Computed values

Calculations on the (110) surface of rock-salt LaTe in Fm-3m (6.8 Å film) with GGA-PBEsol yield an E_vac − EF of 2.7 eV.
Calculations on the (110) surface of AgCd in Pm-3m (4.7 Å film) with r²SCAN+D3(BJ) yield an E_vac − EF of 4.1 eV.
Calculations on a (001)-oriented surface of monoclinic BiGaRu2 in P21, #4 (t_film = 15.2 Å) with r²SCAN yield an E_vac − EF of 4.3 eV.
With revPBE, we obtain for a (010)-oriented surface of monoclinic NiCo3Si2 in P21/m, #11 (t_film = 7.3 Å) an E_vac − EF of 4.6 eV.
With GGA-PBEsol, we obtain for a (001)-oriented surface of clinocervantite (SbO2) (t_film = 6.5 Å) an E_vac − EF of 6.3 eV.
Calculations on a (100)-oriented surface of monoclinic Ni5Ba2Ge4 in C2/m, #12 (t_film = 16.2 Å) with GGA-PBEsol yield an E_vac − EF of 3.0 eV.
With PBEsol+D3(BJ), we obtain for a (100)-oriented surface of tetragonal InAgSe2 in P4/nmm, #129 (t_film = 5.9 Å) an E_vac − EF of 4.8 eV.
Calculations on a (010)-oriented surface of MnP-type PdGe (t_film = 7.2 Å) with GGA-PBE yield an E_vac − EF of 4.5 eV.
With GGA-PBE, we obtain for a (010)-oriented surface of orthorhombic ordered W0.5Mo0.5 in Cmmm, #65 (t_film = 9.0 Å) an E_vac − EF of 4.7 eV.
Calculations on a (100)-oriented surface of tetragonal GaNi2HfAs in I4mm, #107 (t_film = 5.7 Å) with GGA-PBE yield an E_vac − EF of 4.4 eV.
Calculations on a (10-10)-oriented surface of trigonal AlTi in P-3m1, #164 (t_film = 10.2 Å) with DFT-LDA yield an E_vac − EF of 4.2 eV.
With GGA-PBE, we obtain for a substitutional Pb impurity at the Al site (Pb_Al) in a sheet of Al2MgH8 (1 out of 8) (remark: doubtful) an E_vac − EF of 4.3 eV.
Calculations on the (111) surface of Co in Fm-3m (4.0 Å film) with GGA-PBEsol yield an E_vac − EF of 5.2 eV. Experimentally, Co (fcc, Fm-3m) has a work function of 5 eV.
With GGA-PBE, we obtain for the (100) surface of TiNbO4 in I-4m2 (3.9 Å film) an E_vac − EF of 3.9 eV.
Calculations on the (100) surface of LuCoMnSi2 in I-4m2 (7.7 Å film) with GGA-PBE yield an E_vac − EF of 4.2 eV.
Calculations on a (110)-oriented surface of tetragonal Zr5Te4 in I4/m, #87 (t_film = 22.8 Å) with GGA-PBEsol yield an E_vac − EF of 3.6 eV.